La1 Sc3 Si3 (No. 9)
functional: DFT-r2SCAN
ρ: 4.01 g/cc
signed distance to the hull of all other phases (positive above): 30 meV per atom
cohesive energy: 5.09 eV/atom
DOS at E<sub>F</sub>: 0.76 per eV per atom

Ga1 Sb1 Si2 (No. 113)
functional: r²SCAN+rVV10
ρ: 4.30 g/cc
signed distance to the hull of all other phases (positive above): 72 meV per atom
cohesive energy: 3.90 eV/atom
DOS at E<sub>F</sub>: 0.02 per eV per atom

Al1 Ir1 S5 Sr2 (No. 2)
functional: DFT-r2SCAN
ρ: 4.11 g/cc
signed distance to the hull of all other phases (positive above): 147 meV per atom
cohesive energy: 4.71 eV/atom
DOS at E<sub>F</sub>: 0.11 per eV per atom

NiCoTe3 (P312)
functional: r²SCAN+rVV10
ρ: 8.08 g/cc
signed distance to the hull of all other phases (positive above): 27 meV per atom
cohesive energy: 3.67 eV/atom
DOS at E<sub>F</sub>: 0.47 per eV per atom